Calculated properties

The reaction [C4H10O3P]* + Ru(tmm)(CO)3 → [C4H10O3P]Ru(tmm)(CO)2* + CO (Ru(tmm)(CO)3 = tricarbonyl(trimethylenemethane)ruthenium) at a full inhibitor layer of butylphosphonic acid (bound by BuPO3H2 + OH* → PC4H10O3* + H2O; 5.4 per nm²), less one molecule per cell, on amorphous Al2O3 with 7.2×10¹⁴ OH/cm² (surface cell area 1.11 nm², p = 10 Pa) was studied in transition-state theory on r²SCAN+rVV10 (remark: not checked against measurements; one patch of a glass that a learned potential made; the reference layer relaxed to a lower form; the slab has a lower form; with estimated vibrations), where its Arrhenius activation energy of the surface reaction starting from the adsorbed state at 250 °C equals 1.65 eV, its log₁₀ of the Arrhenius prefactor for the surface reaction starting from the adsorbed state, in s⁻¹, at 250 °C equals 12.0, its log10(k/s⁻¹) from the adsorbed state at 250 °C equals -3.9, its lg(k_rev/s⁻¹), T = 250 °C equals 10.9, its Ea,des of the gaseous product at 250 °C (Arrhenius) equals 0.32 eV and its log10 of the pre-exponential of the product desorption step in s⁻¹ at 250 °C equals 15.1.
the gas-phase ligand exchange NbF5 + SiH3N(CH3)2 → Nb(N(CH3)2)F4 + SiH3F was studied in r²SCAN-D4 on a saddle from the learned potential OrbMol-v2 (remark: not checked against measurements; DFT didn't confirm this saddle), where its relative electronic energy ΔE of the singlet TS (separated reactants as zero) equals -24.3 kJ/mol.
Within r²SCAN+rVV10, an O atom (in C4H10AlO; bonded to C and Al, and to 2 Mo of the surface) of reacted AlMe2(OiPr) (split into C4H10AlO (on Mo) and CH3 (on Mo)) on adsorbate-free Mo(110) (at a coverage of 0.89/nm²) (remark: other products may be lower) is found to have a d(O–C) of 1.46 Å, a d(O–Al) of 1.87 Å, a shortest O(adsorbate)–Mo(surface) bond length of 2.30 Å, a longest adsorbate–surface O–Mo bond of 2.34 Å and a Δz above the uppermost heavy atom of the adsorbate-free surface of 2.0 Å.
Within optB88-vdW//rev-vdW-DF2, CCCC(ads) on NbSi2(10-12) with Si termination (remark: the same calculation in rev-vdW-DF2 missed its lab check) is found to have a formation energy relative to CH4(g) and H2(g) of 5.50 eV.
Within r²SCAN+rVV10//rev-vdW-DF2, the C2H5/Ir(111) adsorption system (remark: the same calculation in rev-vdW-DF2 missed its lab check) is found to have a formation energy relative to CH4(g) and H2(g) of 0.78 eV.
Within DFT (r2SCAN), the (11-25) symmetric tilt boundary about the [1-100] axis in hexagonal close-packed Os (remark: not checked against measurements) is found to have a separation energy of 5.58 J m-2.
Within r²SCAN-D4//ωB97X-D3(BJ), the gas-phase dissociative electron attachment e⁻ + MoOBr2 → MoOBr⁻ + Br (remark: not checked against measurements; a ground state's spin is unsure) is found to have a thermochemical onset at 0 K of 2.58 eV.
Ru(C2H5)Cp(CO)2 adsorbed on Ru(0001) was studied in rev-vdW-DF2, where its change in zero-point vibrational energy (ZPVE) upon adsorption equals -0.04 eV, its adsorbate net charge from Bader charge analysis equals -0.84 e, its adsorption-induced work function change at a coverage of one adsorbate per 1.59 nm² equals -0.84 eV and its highest-frequency harmonic mode of the adsorbate equals 3169 1/cm.
the gas-phase reaction RuBr3 → RuBr2 + Br was studied in a collision-limit estimate on ωB97M(2)//PBE0-D3(BJ) (remark: not checked against measurements; spin-orbit coupling is treated only roughly), where its log10 of an upper bound on the high-pressure rate constant in s⁻¹ at 200 °C equals -7.1, its log10 of an upper bound on the high-pressure rate constant in s⁻¹ at 300 °C equals -3.2 and its log10 of an upper bound on the high-pressure rate constant in s⁻¹ at 400 °C equals -0.4.
Within r²SCAN + Boltzmann transport with electron-phonon scattering, hexagonal TiS (space group #187) (remark: this method missed its lab check on Hall coefficients for a constant mean free path) is found to have an ordinary low-field Hall coefficient RH for B ∥ a at 295 K (negative for electrons) of 85.0 ×10⁻¹⁰ m³/C, an initial slope dρ_H/dB of the ordinary Hall resistivity at 295 K for B ∥ c (negative if electron-like) of 58.5 ×10⁻¹⁰ m³/C, a directionally averaged low-field Hall coefficient R0 at T = 295 K of 76.2 ×10⁻¹⁰ m³/C and a Hall mobility μH limited by electron-phonon scattering (T = 295 K, from orientationally averaged quantities) of 250 cm2/V·s.
Within r²SCAN + spin-orbit coupling + Boltzmann transport with a constant relaxation time, rutile NbO2 (space group P42/mnm) (r2SCAN structure) (remark: the same calculation in r2SCAN missed its lab check on Hall coefficients for a constant mean free path; the lattice has imaginary phonons at 295 K in one or more functionals; so anisotropic that a polycrystal's value can lie far from the mean) is found to have an ordinary low-field Hall coefficient RH for B ∥ a at 295 K (negative for electrons) of -1.61 ×10⁻¹⁰ m³/C, an initial slope dρ_H/dB of the ordinary Hall resistivity at 295 K for B ∥ c (negative if electron-like) of -2.16 ×10⁻¹⁰ m³/C and a directionally averaged low-field Hall coefficient R0 at T = 295 K of -1.79 ×10⁻¹⁰ m³/C.
Within r²SCAN+rVV10, OH-covered bixbyite-type In2O3(111) with 3.4 nm⁻² bridge-bonded OH, after one-for-one F-for-OH exchange of 3.4 OH nm⁻² (1.78 nm² slab cell) (remark: from a provisional projection) is found to have a back-bond strength as mean ICOHP before modification, In–O bonds that stay intact at surface In bonding to 1 added F of -3.45 eV and an average In-O back-bond ICOHP after surface modification (unbroken bonds, surface In with 1 added F) of -3.51 eV.